We ran DFT-HSE06 on As_Si–Hᵢ in 4H-carborundum (4H polytype, charge +1, spin 1/2, on the quasi-cubic site of Si, about Cs symmetry, nucleus: Si with 4 C at 1.87 to 1.89 Å, 3.04 Å from the atom with the most spin, mean of 2 alike) (remark: this charge is never the stable one; the isotropic part lacks core polarization) and found that its isotropic ²⁹Si hyperfine coupling a is -22.6 MHz and its axial ²⁹Si hyperfine coupling b (A∥ = a + 2b) is -2.27 MHz.
When Ge on Si's site next to a vacancy of Si in diamond cubic Si (space group Fd-3m) (charge -1, spin 3/2, about C3v symmetry, nucleus: Si with 4 Si at 2.36 to 2.37 Å, 3.94 Å from the atom with the most spin, mean of 6 alike) is calculated with DFT-HSE06 (remark: the ground state is unsure; the isotropic part lacks core polarization), the isotropic ²⁹Si hyperfine coupling a is -8.62 MHz and the axial ²⁹Si hyperfine coupling b (A∥ = a + 2b) is -1.41 MHz.
We ran DFT-HSE06 on F on O's site next to P on Si's site in α-quartz SiO2 (space group P3221) (charge -1, spin 1/2, about C1 symmetry, nucleus: Si with 3 O at 1.67 to 1.71 Å, 1 F at 1.69 Å and 1 P at 2.47 Å, 2.47 Å from the atom with the most spin) (remark: this charge is never the stable one; the isotropic part lacks core polarization) and found that its isotropic ²⁹Si hyperfine coupling a is -534 MHz and its axial ²⁹Si hyperfine coupling b (A∥ = a + 2b) is -25.9 MHz.
When O on N's site next to a vacancy of Si in Si2N2O (space group Cmc21) (charge -2, spin 1/2, about C1 symmetry, nucleus: Si with 1 O at 1.63 Å and 3 N at 1.66 to 1.73 Å, 1.66 Å from the atom with the most spin) is calculated with PBEsol on HSE06 geometries (remark: the isotropic part lacks core polarization), the isotropic ²⁹Si hyperfine coupling a is 16.8 MHz and the axial ²⁹Si hyperfine coupling b (A∥ = a + 2b) is -1.61 MHz.
We ran DFT-HSE06 on Ge_Si–Oᵢ in β-trisilicon tetranitride (charge -1, spin 1/2, about C1 symmetry, nucleus: Si with 4 N at 1.71 to 1.74 Å, 2.84 Å from the atom with the most spin) (remark: this charge is never the stable one; the isotropic part lacks core polarization) and found that its isotropic ²⁹Si hyperfine coupling a is 2.50 MHz and its axial ²⁹Si hyperfine coupling b (A∥ = a + 2b) is -0.86 MHz.